r2SCAN meta-GGA run on Sc3AgGa3 (space group C2/m) finished: states at the Fermi level per eV per atom of its element (Sc 3d) = 1.07, states at the Fermi level per eV per atom of its element (Ag 4d) = 0.085, states at the Fermi level per eV per atom of its element (Ga 4s) = 0.018, states at the Fermi level per eV per atom of its element (Ga 4p) = 0.34
r2SCAN meta-GGA run on orthorhombic TiNb6Pt (space group No. 38) finished: states at the Fermi level per eV per atom of its element (Ti 3d) = 1.18, states at the Fermi level per eV per atom of its element (Nb 4d) = 0.86, states at the Fermi level per eV per atom of its element (Pt 5d) = 0.25
r2SCAN meta-GGA run on tetragonal La2Ni3PtSb4 (space group No. 115) finished: states at the Fermi level per eV per atom of its element (La 5d) = 0.36, states at the Fermi level per eV per atom of its element (La 4f) = 0.085, states at the Fermi level per eV per atom of its element (Ni 3d) = 0.45, states at the Fermi level per eV per atom of its element (Pt 5d) = 0.28, states at the Fermi level per eV per atom of its element (Sb 5s) = 0.027, states at the Fermi level per eV per atom of its element (Sb 5p) = 0.25
r2SCAN meta-GGA run on tetragonal LuNi4As2 (space group No. 136) finished: states at the Fermi level per eV per atom of its element (Lu 5d) = 0.46, states at the Fermi level per eV per atom of its element (Lu 4f) = 0.003, states at the Fermi level per eV per atom of its element (Ni 3d) = 0.78, states at the Fermi level per eV per atom of its element (As 4s) = 0.020, states at the Fermi level per eV per atom of its element (As 4p) = 0.34
r2SCAN meta-GGA run on Pd6AgAs (space group C2/m) finished: states at the Fermi level per eV per atom of its element (Pd 4d) = 0.48, states at the Fermi level per eV per atom of its element (Ag 4d) = 0.074, states at the Fermi level per eV per atom of its element (As 4s) = 0.11, states at the Fermi level per eV per atom of its element (As 4p) = 0.39
r2SCAN meta-GGA run on tetragonal MgPd9Ga2 (space group No. 123) finished: states at the Fermi level per eV per atom of its element (Pd 4d) = 0.95, states at the Fermi level per eV per atom of its element (Ga 4s) = 0.23, states at the Fermi level per eV per atom of its element (Ga 4p) = 0.15
r2SCAN meta-GGA run on orthorhombic ZrCu6Ga6 (space group No. 71) finished: states at the Fermi level per eV per atom of its element (Zr 4d) = 0.78, states at the Fermi level per eV per atom of its element (Cu 3d) = 0.069, states at the Fermi level per eV per atom of its element (Ga 4s) = 0.033, states at the Fermi level per eV per atom of its element (Ga 4p) = 0.20
r2SCAN meta-GGA run on monoclinic YScZr2As4 (space group No. 10) finished: states at the Fermi level per eV per atom of its element (Y 4d) = 0.34, states at the Fermi level per eV per atom of its element (Sc 3d) = 0.48, states at the Fermi level per eV per atom of its element (Zr 4d) = 1.01, states at the Fermi level per eV per atom of its element (As 4s) = 0.006, states at the Fermi level per eV per atom of its element (As 4p) = 0.12
r2SCAN meta-GGA run on tetragonal CaIrAl6 (space group No. 123) finished: states at the Fermi level per eV per atom of its element (Ca 3d) = 0.26, states at the Fermi level per eV per atom of its element (Ir 5d) = 0.27, states at the Fermi level per eV per atom of its element (Al 3p) = 0.29
r2SCAN meta-GGA run on cubic BaPdAl (space group No. 198) finished: states at the Fermi level per eV per atom of its element (Ba 5d) = 0.63, states at the Fermi level per eV per atom of its element (Pd 4d) = 0.17, states at the Fermi level per eV per atom of its element (Al 3p) = 0.87
r2SCAN meta-GGA run on monoclinic Ca8Mg2Ga (space group No. 12) finished: states at the Fermi level per eV per atom of its element (Ca 3d) = 0.76, states at the Fermi level per eV per atom of its element (Ga 4s) = 0.016, states at the Fermi level per eV per atom of its element (Ga 4p) = 0.72
r2SCAN meta-GGA run on orthorhombic TaWMo2 (space group No. 44) finished: states at the Fermi level per eV per atom of its element (Ta 5d) = 0.30, states at the Fermi level per eV per atom of its element (W 5d) = 0.32, states at the Fermi level per eV per atom of its element (Mo 4d) = 0.32